Simulation summary

r2SCAN+U+rVV10 gives trigonal manganese(II) fluorosulfate (space group #147) a Curie Weiss temperature of -3.3 K.
r2SCAN+rVV10 shifted to the HSE06 gap predicts that triclinic C10H14O5 (space group #2) has an onset of direct absorption at 1 per μm of 4.53 eV, a calculated onset above band gap of 0.00 eV, an onset of direct absorption at 10 per μm of 4.54 eV, a direct absorption at 589 nm of 0.00 per μm and an efficiency of an ideal solar cell 0.5 μm thick by direct absorption of 0.0 %.
r2SCAN predicts that cubic ZrFe4Zn (space group #216) has a nearest neighbours (Fe–Fe) of 2.44 Å, a nearest neighbours (Zr–Fe) of 2.86 Å and a nearest neighbours (Fe–Zn) of 2.87 Å.
r2SCAN predicts that monoclinic Sr2ZnO3 (space group #15) has a hole mass (normal to the bc plane) of 1.3 m_e, a hole mass (along c) of 6.9 m_e and a hole mass (along b) of 14 m_e.
r2SCAN gives monoclinic K2CaZn2O4 (space group #12) a volume of 15.3 Å³ per atom.
r2SCAN predicts that monoclinic Mg4NF5 (space group #12) has an energy above hull of 93 meV/atom, a cohesive energy of 4.63 eV/atom and a density of 3.05 g/cm³.
r2SCAN gives Zr3AlO (space group Cmcm) a volume of 17.2 Å³ per atom.
r2SCAN gives orthorhombic La3Pd3In2Sn (space group #38) a field gradient Vzz (In) of 5.15 ×10²¹ V/m², a field gradient's asymmetry (In) of 0.36, a quadrupole coupling size (In) of 96.2 MHz, a highest NQR line (In) of 15.9 MHz, a field gradient Vzz (Sn) of 11.5 ×10²¹ V/m² and a field gradient's asymmetry (Sn) of 0.40.
r2SCAN+rVV10 gives monoclinic Na3Bi2NpSe6 (space group #12) an energy above hull of 0.0 meV/atom, a cohesive energy of 3.62 eV/atom, a density of 6.26 g/cm³ and a formation energy with spin-orbit coupling of -1.082 eV/atom.
r2SCAN+U gives trigonal BaHgNiF6 (space group #163) a nearest neighbours (Ni–F) of 2.01 Å, a nearest neighbours (Hg–F) of 2.30 Å and a nearest neighbours (Ba–F) of 2.61 Å.
r2SCAN predicts that orthorhombic BaSb2Xe5F22 (space group #69) has an electron mass (along b) of 1.3 m_e, an electron mass (along c) of 1.4 m_e and an electron mass (along a) of 2.3 m_e.
r2SCAN gives rhombohedral LaMg3Ag4 (space group #166) a field gradient Vzz (La) of -2.65 ×10²¹ V/m², a field gradient's asymmetry (La) of 0.00, a quadrupole coupling size (La) of 13.2 MHz and a highest NQR line (La) of 2.83 MHz.
r2SCAN gives Cu2MgCr4S8 (space group R-3m) a gap slope with pressure of 19.1 meV/GPa, a calculated gap slope with log volume of -1.84 eV, a log moment slope with log volume of 0.45 and a hydrostatic bulk modulus of 96.6 GPa.
r2SCAN predicts that CaLa3Ir (space group C2) has an electrons per atom (filled shells, La 5d) of 2.3, a band centre from the Fermi level (filled shells, La 5d) of -1.45 eV, an electrons per atom (filled shells, La 4f) of 0.1, a band centre from the Fermi level (filled shells, La 4f) of -1.87 eV, an electrons per atom (filled shells, Ir 5d) of 8.0 and a band centre from the Fermi level (filled shells, Ir 5d) of -2.95 eV.
r2SCAN+rVV10 shifted to the HSE06 gap predicts that monoclinic Tl3Y2NpS6 (space group #12) has a calculated onset above band gap of 0.09 eV, an onset of direct absorption at 10 per μm of 2.58 eV, a direct absorption at 589 nm of 0.00 per μm and an efficiency of an ideal solar cell 0.5 μm thick by direct absorption of 13.6 %.
r2SCAN + SOC predicts that monoclinic C3H3NOS2 (space group #14) has a valence spin splitting of 0.00 meV, a valence spin splitting coefficient α of 0.00 eV Å, a conduction spin splitting of 0.00 meV and a conduction spin splitting coefficient α of 0.00 eV Å.
r2SCAN shifted to the HSE06 gap + SOC gives cubic Fr2NaIrF6 (space group #225) a refractive index at long wavelengths of 1.62, an electronic permittivity of 2.64, a refractive index at 589 nm of 1.64, a Abbe number of 73, an onset of direct absorption at 1 per μm of 7.75 eV and a calculated onset above band gap of 3.64 eV.
r2SCAN predicts that rhombohedral Mg4Ni3Rh (space group #166) has a permittivity at 633 nm (ε1) of -11 and a permittivity at 633 nm (ε2) of 13.
r2SCAN gives orthorhombic Ti3AuO (space group #63) a states at Fermi level with spin-orbit coupling of 0.64 per eV per atom.
r2SCAN predicts that SrSi23 (space group Pm-3n) has a bulk modulus of 83 GPa.
r2SCAN+rVV10 predicts that La4HfAs5 (space group I4) has a mean Bader charge (La) of 1.61 e, a mean Bader charge (Hf) of 1.84 e and a mean Bader charge (As) of -1.66 e.
r2SCAN+rVV10 predicts that monoclinic K2UI8 (space group #12) has a sizes of spin moments (with spin-orbit coupling, U) of 1.92 μB.
HSE06 gives monoclinic Sc3O3N (space group #11) a calculated band gap of 2.44 eV.
r2SCAN gives Cr2FeIr (space group Immm) a states at Fermi level with spin-orbit coupling of 0.75 per eV per atom and a cohesive energy with spin-orbit coupling of 4.53 eV/atom.